Ti₂PtNiSi₂ (R3m), -1.2% uniaxial strain along [11-20] | DFT-PBEsol | strong optical absorption onset E_onset at 10 μm⁻¹: 1.472 eV | spectral reflectance at 589 nm: 57.75 % | refractive index at 589 nm: 5.509 | extinction coefficient at 589 nm: 3.129 | refractive index at 193 nm: 1.750 | extinction coefficient at 193 nm: 2.515
Sr2SnO4 (P42/ncm) | PBEsol0 | strong optical absorption onset E_onset at 10 μm⁻¹: 6.138 eV | spectral reflectance at 589 nm: 8.391 % | refractive index at 589 nm: 1.816 | extinction coefficient at 589 nm: 0.000 | refractive index at 193 nm: 2.167 | extinction coefficient at 193 nm: 0.208
Bi2SbS2 (C2/m) | DFT (r2SCAN) | strong optical absorption onset E_onset at 10 μm⁻¹: 1.286 eV | spectral reflectance at 589 nm: 41.34 % | refractive index at 589 nm: 4.314 | extinction coefficient at 589 nm: 1.086 | refractive index at 193 nm: 0.847 | extinction coefficient at 193 nm: 2.005
defect chalcopyrite MnGa₂Se₄, +1% uniaxial strain along [001] | DFT-PBEsol | strong optical absorption onset E_onset at 10 μm⁻¹: 2.213 eV | spectral reflectance at 589 nm: 33.03 % | refractive index at 589 nm: 3.680 | extinction coefficient at 589 nm: 0.282 | refractive index at 193 nm: 1.857 | extinction coefficient at 193 nm: 2.000